Within r²SCAN+rVV10, a gain peak (mostly the C-C stretch of CH3 bonded to C) in the infrared difference spectrum (after less before, reacting groups only, field normal to the surface, 20 cm-1 line width) of the step Hf(NEtMe)4 → Hf(NEtMe)3* + NEtMe* on clean silicon (100) surface with p(2×2) dimer buckling (1.2 nm² per periodic cell) (remark: not checked against measurements; the product may have lower forms) is found to have an infrared intensity gained (per cell, as that of one line of the same height) of 6.1 km/mol.
Within r²SCAN, Si at an interstitial site in AsGa (most stable configuration on the diffusion path) (remark: a rival form or path lies close; this method missed its lab check) is found to have a relaxation volume (charge 0) of 27.2 Å³.
A C–In defect pair (C_O–In_Hf) in monoclinic HfO2 (charge 0, spin 1/2, on the O site with 3 Hf at a mean 2.08 Å, about C1 symmetry, nucleus: O with 3 Hf at 2.13 to 2.18 Å and 1 In at 2.42 Å, 2.87 Å from the atom with the most spin) was studied in HSE06, where its isotropic ¹⁷O hyperfine coupling a equals -5.37 MHz, its axial ¹⁷O hyperfine coupling b (A∥ = a + 2b) equals -2.69 MHz, its net spin on the atom (in its Voronoi cell) equals 0.018 electrons, its net s spin on the atom (in its PAW sphere) equals 0.001 electrons and its net p spin on the atom (in its PAW sphere) equals 0.011 electrons.
SiO adsorbed on the Si-terminated Mo3Si(110) surface precovered with 17.7 Si atoms/nm² (slab cell with a surface area of 1.35 nm²) was studied in optB88-vdW//rev-vdW-DF2 (remark: the same calculation in rev-vdW-DF2 missed its lab check on clean surfaces; the surface itself rearranges; the search may have missed a lower arrangement of the layer), where its adsorption energy (negative if bound) equals -2.71 eV and its change in adsorption energy from the clean surface (positive if weaker) equals -0.19 eV.
An In atom (bonded to 5 O; 3.79 Å from the defect) at interstitial H (charge +1; as a hydroxyl; nearest metals Ga at 2.5 Å, In at 2.6 Å, In at 2.6 Å, In at 2.9 Å and In at 3.1 Å) in amorphous mixed oxide of indium, gallium and zinc in the atomic proportions 5:1:3 was studied in r²SCAN (remark: not checked against measurements; a learned potential made the glass; without the cell's charged background, about 0.2 eV higher per unit of positive charge; with the core hole its sign may differ), where its initial-state In 1s binding-energy shift (relative to its element's mean in the defect-free film) equals 0.17 eV and its initial-state In 1s binding-energy shift (relative to the same atom without the defect) equals 0.01 eV.
The reaction O-H* + BCl3 → O-BCl2* + HCl (first ligand exchange) on hydroxylated ZnO(10-10) (wurtzite) with 3.0 terminal OH, 3.0 bridging OH and 3.0 H2O per square nanometre (in-plane supercell area 1.34 nm²) was studied in r²SCAN+rVV10 (remark: other bonds change too; the saddle covers only part of the step), where its H-Cl distance at the transition state (a bond that the reaction forms) equals 2.56 Å, its B-O distance at the transition state (a bond that the reaction forms) equals 1.36 Å, its O-H distance at the transition state (a bond that the reaction breaks) equals 0.97 Å, its B-Cl distance at the transition state (a bond that the reaction breaks) equals 2.33 Å and its lower bound on the transition state's imaginary frequency equals 157 cm-1.
a wurtzite AlN(0001) film sandwiched between two Pt(111) electrodes under short-circuit boundary conditions (8 cation planes thick, fcc Pt strained to fit the film, single domain, with 1/3 F added for each outermost cation at its top interface, polarized away from the top interface) was studied in PBEsol on r²SCAN+rVV10 geometries (remark: the same calculation in HSE06 missed its lab check; an interface reacted), where its electron barrier (interface that the polarization points away from) equals 2.59 eV, its electron barrier (interface that the polarization points toward) equals 3.01 eV, its hole barrier (interface that the polarization points away from) equals 1.65 eV and its hole barrier (interface that the polarization points toward) equals 1.22 eV.
Within CCSD(T)//ωB97X-D3(BJ), the exchange reaction SiF2(CH3)2(g) + Al(CH3)3(g) → SiF(CH3)3(g) + Al(CH3)2F(g) (remark: not checked against measurements) is found to have a reaction enthalpy at 298 K of -41.9 kJ/mol.
Vacancy-mediated Sc diffusion in Ni2Si in Pnma (Ni-site species + V_Ni pair, cell setting b < a < c, chemical-potential range cut off by elemental precipitation or spontaneous vacancies, stability against other compounds not imposed) was studied in optB86b-vdW on r²SCAN geometries (remark: the same calculation in r2SCAN missed its lab check; diffusion in real samples may be far faster), where its activation energy of diffusion with equilibrium vacancies (Ni-rich) equals 2.67 eV and its activation energy of diffusion with equilibrium vacancies (Si-rich) equals 1.86 eV.
An O atom (bonded to 2 Ga and 1 Zn at 1.84 to 2.16 Å) in amorphous Ga-Zn-O with Ga:Zn = 5:1 (defect-free, melt-quenched sample 7) was studied in r²SCAN with semicore states (remark: such values missed their lab check; a learned potential made the glass), where its quadrupole coupling C_Q of ¹⁷O equals 5.74 MHz.
Within r²SCAN, an O atom (bonded to 4 In; 3.26 Å from the defect) at interstitial H (charge +1; as a hydroxyl; nearest metals In at 2.6 Å, Ga at 2.7 Å, In at 2.7 Å, In at 2.9 Å and In at 3.0 Å) in amorphous mixed oxide of indium, gallium and zinc in the atomic proportions 3:1:1 (remark: such values missed their lab check; a learned potential made the glass) is found to have a quadrupole coupling C_Q of ¹⁷O of 2.40 MHz and a field-gradient asymmetry η of 0.56.
inward diffusion of O at the Si-terminated tetragonal WSi2(112) surface (the most weakly bound atom of an adsorbed layer of 4.8 O atoms/nm² (4 per cell), with the others left on the surface, from its most stable site on the surface to that up to 2.15 Å deep) was studied in RPBE on rescaled rev-vdW-DF2 geometries (remark: not checked against measurements; a lower route may have been missed; the saddle leads to a state with another adatom moved; not the effective barrier, as the route passes a lower minimum that would trap the atom), where its energy of the saddle point relative to the starting site (without zero-point energy) equals 2.81 eV.
the elementary step CoH(PF3)4* → Co(PF3)4* + H* on the Si termination of CoSi2(111) at 6.1 nm⁻² Co precoverage (slab cell with a surface area of 1.49 nm²) was studied in r²SCAN+rVV10//rev-vdW-DF2 (remark: the same calculation in rev-vdW-DF2 missed its lab check on clean surfaces' barriers; the barrier may be far too high, as the path may not begin at the reactant's lowest pose; may include the slab's own magnetism; the program warned about an electronic state; only an estimate, as no saddle converged; it binds differently on the clean surface), where its energy of the transition state less that on the clean surface, both relative to the gas equals -1.34 eV.
Within ωB97X-D3(BJ), gaseous Ru(dmpd)I (dmpd: 2,4-dimethylpentadienyl) is found to have a dipole moment of 5.33 D.
Within r²SCAN-D4//ωB97X-D3(BJ), the gas-phase oxidative addition of CH4 to RhCl3 to form RhH(CH3)Cl3 (remark: the same calculation in ωB97M-V missed its lab check on activation energies; a ground state's spin is unsure; a lower saddle may exist) is found to have an activation enthalpy at 298 K (from separated reactants, triplet path) of 47.3 kJ/mol.
Within DD-RSH-CAM, a Sn-for-Zn substitution in ordered Mg0.25Zn0.75Se in P-43m (ordered alloy) is found to have a zero phonon line (hole capture at charge +1) of 1.72 eV, a relaxation energy (hole capture at charge +1) of 0.58 eV, a mean phonon energy (hole capture at charge +1) of 23 meV, a lower bound on the Huang Rhys factor (hole capture at charge +1) of 25.8, a classical barrier to nonradiative capture (hole capture at charge +1) of 0.56 eV and an emission peak if radiative (hole capture at charge +1) of 1.14 eV.
A F–Zr defect pair (F_O–Zr_La) in hexagonal La2O3 (charge +1, spin 1/2, on the O site with 6 La at a mean 2.73 Å, about C1 symmetry, nucleus: La with 7 O at 2.37 to 2.97 Å, 3.57 Å from the atom with the most spin) was studied in PBEsol on HSE06 geometries, where its net spin on the atom (in its Voronoi cell) equals 0.071 electrons.
Within binary-encounter-Bethe (BEB) theory on G0W0 levels//ωB97X-D3(BJ), gaseous RuMe (name: methylruthenium) (remark: not checked against measurements) is found to have a peak total electron-impact ionization cross section of 11.7 Å² and an electron energy at the peak of the ionization cross section of 65 eV.
interstitial O near the interface of SiO2 on Si0.75Ge0.25(001) strained to Si (0.8 Å into the Si0.75Ge0.25 from interface 2, bonded to 2 Si at charge 0, bonded to 2 Si at charge -2) was studied in TASK (remark: one site in one model; a metastable level in HSE06; its rebonding leaves an atom further out short of a bond; the same calculation in HSE06 missed its lab check), where its transition level above valence band of Si0.75Ge0.25 (-1/-2) equals 0.30 eV.
Within r²SCAN+rVV10 on rescaled rev-vdW-DF2 geometries, Pd in place of one Si atom 2.3 Å below the Mo/Si-terminated tetragonal MoSi2(110) surface (remark: the same calculation in rev-vdW-DF2 missed its lab check on pure metals) is found to have a substitution energy (Pd taken from solid Pd, Si returned to solid Si) of 2.39 eV and a segregation energy (from the like site 4.5 Å deep, negative if this site is favored) of -0.20 eV.
Within HSE06, an O vacancy near an interface of the HfO2/SiO2/Si(001) stack (located 4.6 Å into the amorphous HfO2 film from interface 3, the second SiO2/HfO2 interface, bonded to 3 Hf atoms) (remark: one site in one model) is found to have a net spin moment (charge state +2) of 0.00 μB and a shortest distance across the vacancy, Hf-Hf (charge state +2) of 4.03 Å.
the reaction 5 MoI4(g) + 16 SiH2I2(g) → Mo5Si3(s) + 13 SiI4(g) + 16 H2(g) was studied in CCSD(T) with measured sublimation enthalpies and rev-vdW-DF2's formation energy of the solid, where its reaction enthalpy at 298 K equals -16.13 eV.
Co-for-Ti substitution at the (131) twin interface in TiSi2 with the C54 structure (on the Ti site 1.3 Å from the boundary plane, 1 solute atom per 0.73 nm², a < b < c setting) was studied in r²SCAN (remark: not checked against measurements), where its segregation energy from a substitutional site in bulk TiSi2 (negative if bound) equals -0.09 eV.
Within RPBE on rescaled rev-vdW-DF2 geometries, B out-diffusion at the Cu(110) surface (B coverage 1.8 nm⁻², lowest-energy subsurface site (depth ≤ 2.15 Å) → lowest-energy adsorption site) (remark: not checked against measurements; a host atom moved far off its site; the saddle leads to a state with a displaced host atom) is found to have an overall barrier (without zero-point energy) of 0.25 eV.